Computed values

We ran GGA-PBEsol on CuAlO2 in Pna21 and found that its calculated energy gap is 0.63 eV. We ran GGA-PBEsol on RbK2NbO4 (rubidium potassium niobium oxide) in I-42m, #121 and found that its calculated energy gap is 3.66 eV. We ran HSE on the La-Ag compound La2Ag in I4/mmm, #139 and found that its calculated energy gap is 0.00 eV. When hexagonal barium bromide (+3% uniaxial strain along [1-100]) is calculated with HSE, the calculated energy gap is 4.92 eV. When ordered AlP0.8As0.2 in I-4m2, #119 (-3.6% uniaxial strain along [100]) is calculated with MS-B86bl, the calculated energy gap is 1.45 eV. We ran DFT-LDA on TaMoSi2 (tantalum molybdenum silicide) in Pmm2, #25 and found that its calculated energy gap is 0.00 eV. When AlGa3S4F4 in P3m1, #156 is calculated with DD-RSH-CAM, the calculated energy gap is 5.80 eV. We ran HSE on orthorhombic nickel monosilicide in Pnma, #62 (+2% biaxial strain in the (100) plane) and found that its calculated energy gap is 0.00 eV. Measurements on unstrained NiSi (Pnma) find a band gap of 0 eV (metallic, no gap). When HfSi2C3 in Pmm2, #25 is calculated with GGA-PBEsol, the calculated energy gap is 0.19 eV. When Ag2SiSe2Te in Cmc21 is calculated with HSE, the calculated energy gap is 1.63 eV. When SbB3As4 in P-4m2, #115 is calculated with HSE, the calculated energy gap is 0.00 eV. We ran HSE on SrPb2SnO (strontium lead tin oxide) in P4/mmm, #123 and found that its calculated energy gap is 0.00 eV.